First-principles data

Q: What does PBEsol on HSE06 geometries give for an As dangling bond (backed by two Ga and one As) (charge -1; 1.2 Å into the GaAs from the interface; nearest its centre are As at 0.0 Å, Ga at 2.5 Å and As at 2.5 Å) in a stack of Al2O3/GaAs(001) stack (As-terminated substrate) (remark: atoms' shifts narrowly missed their lab check; one small model of the interface)?
A: The defect-induced Ga 2p BE shift in the initial-state approximation (one atom, 4.0 Å from the defect center) is -0.23 eV, the initial-state ΔBE(As 3d) due to the defect (single atom, lower ΔBE of 2 site types 4.1 Å from defect center) is -0.34 eV and the defect-induced chemical shift of the arsenic 3d binding energy (initial state, one atom, higher-valued of 2 environments at 4.1 Å from the defect centre) is -0.17 eV.

Task: estimate the PBEsol on r2SCAN geometries result for Mn solute in Mo3Al (Pm-3n, cubic) (chemical-potential range limited by precipitation of the pure elements or by vacancies forming spontaneously, without other compounds as competing phases) (remark: the same calculation in r2SCAN missed its lab check; this route is in doubt).
Answer: Q (V_Mo mechanism, equilibrium, Mo-rich, from the most stable site) 6.43 eV and equilibrium activation energy for diffusion by the Mo vacancy mechanism, relative to its most stable site (Al-rich limit) 6.01 eV

Q: What does r2SCAN+rVV10 give for a Si atom (bonded to 3 H and N, and to O of the surface) of intact adsorbed SiH3(NiPr2) on clean m-HfO2(-111) (surface concentration Γ = 0.76 nm⁻²) (remark: at best metastable, as a reacted form is lower)?
A: The length of the shortest silicon–hydrogen bond is 1.49 angstrom, the largest bonded Si–H distance is 1.59 angstrom, the bond distance R(Si–N) is 1.86 angstrom, the r(Si_ads–O_surf) is 1.78 angstrom and the vertical offset Δz from the highest non-H atom of the pre-adsorption surface is 1.5 angstrom.

Task: estimate the HSE06 result for Si_Ga-H_i in 3C-GaP (charge +1, spin 1/2, about C3v symmetry, nucleus: H with 1 P at 1.62 Å and 1 Si at 1.63 Å, part of the defect, 1.62 Å from the atom with the most spin) (remark: this charge is never the stable one).
Answer: ¹H Fermi contact coupling -73.0 MHz, ¹H dipolar hyperfine coupling T (A∥ = a_iso + 2T) 27.5 MHz, Voronoi atomic spin population ρ 0.148 electrons, atomic s spin population ρs (PAW sphere) -0.017 electrons and site-projected net spin of p character (PAW sphere) 0.016 electrons

Task: estimate the HSE06 result for Cd_Mg-V_Mg in rock salt MgO (in the lowest-lying minimum on its diffusion path) (remark: not checked against measurements).
Answer: relaxation volume at charge -2, Fermi level at the top of the valence band 13.3 Å3 and relaxation volume (charge state -2, electron reservoir at the CBM) -7.3 Å3

Q: What does DD-PBE0 on HSE06 geometries give for N_P-V_In in zinc blende InP (charge -2, spin 1/2, about Cs symmetry, nucleus: In with 4 P at 2.53 to 2.60 Å, 6.37 Å from the atom with the most spin, mean of 2 alike) (remark: the isotropic part lacks core polarization)?
A: The isotropic hyperfine coupling constant a_iso for ¹¹⁵In is 36.7 MHz and the ¹¹⁵In dipolar hyperfine coupling T (A∥ = A_iso + 2T) is 4.28 MHz.

Task: estimate the r2SCAN-D4/SMD//B3LYP-D4 with no outer waters and a literature proton hydration energy result for the aqueous equilibrium [Sn(C2O4)(OH)2(H2O)2] ⇌ [Sn(C2O4)(OH)3(H2O)]⁻ + H⁺ (ligand, in any protonation state: oxalate) (remark: the same calculation in ωB97M-V/SMD missed its lab check; the method's mean absolute error on like measurements is 4.0 log units).
Answer: pK_a at 25 °C -0.5

Task: estimate the HSE06 ΔSCF on r2SCAN geometries result for an In atom (with a share of the trapped electrons; neighbours O at 2.08, 2.16, 2.18 and 2.40 Å; nearest metal Ga at 2.95 Å; 1.98 Å from the defect) at an O vacancy (charge 0; the missing O was bonded to 2 In and 1 Ga; nearest metals Ga at 1.6 Å, In at 2.0 Å, In at 2.3 Å, In at 3.6 Å and In at 3.7 Å) in amorphous In-Ga-O with In:Ga = 1:1 (remark: not checked against measurements; a learned potential made the glass).
Answer: indium 3d core-level binding energy minus its mean value in the film without defects 0.16 eV

Q: What does r2SCAN on r2SCAN+rVV10 geometries give for the reaction Sn-O + H2 → Sn-H + H-O of one molecule with one Sn-O bond in amorphous SnO2 (lowest found in a search over such bonds) (remark: barely checked against measurements; a learned potential made the glass; probably about 0.2 eV too low, to judge by coupled cluster on molecules; the search is unsure in glasses with a metal; reducing the cations instead may be far more favourable; the attacked bond doesn't fully break; the H passes by way of another atom)?
A: The relative TS energy ΔETS (w.r.t. the gas-phase reactant and guest-free glass) is 0.60 eV.

Task: estimate the rev-vdW-DF2 result for the in-layer B interstitial defect in free-standing ML 1T-SnS2 (remark: depends on the cell's size; a carrier spreads over the cell; not checked against measurements).
Answer: formation energy in the 0 charge state from α-B 0.62 eV

Task: estimate the HSE06 on r2SCAN geometries result for an O atom (bonded to 2 In and 1 Ga; 3.27 Å from the defect) at an O vacancy holding one H (charge -1; as H on metal; the missing O was bonded to 1 In, 2 Ga and 1 Zn; nearest metals In at 1.6 Å, Ga at 2.0 Å, Ga at 2.1 Å, Zn at 2.7 Å and Ga at 3.5 Å) in a-InGaZnO (In:Ga:Zn = 2:3:1) (remark: such values missed their lab check; a learned potential made the glass; it may ionize in a larger cell; metals trap two of the electrons, and in HSE06 such forms are almost never as stable as charge +1).
Answer: ¹⁷O quadrupole coupling constant (C_Q) 4.72 MHz

Task: estimate the optB88-vdW//rev-vdW-DF2 result for the elementary step H2O2* → OOH* + H* on Cl-covered Rh(111) with 6.0 preadsorbed Cl atoms per nm² (simulation cell of 1.01 nm² in the surface plane) (remark: the same calculation in rev-vdW-DF2 missed its lab check on clean surfaces' barriers; an adsorbed state may be short-lived).
Answer: barrier height from the adsorbed reactant to the transition state 0.77 eV and activation barrier for the back reaction starting from separately adsorbed products 0.38 eV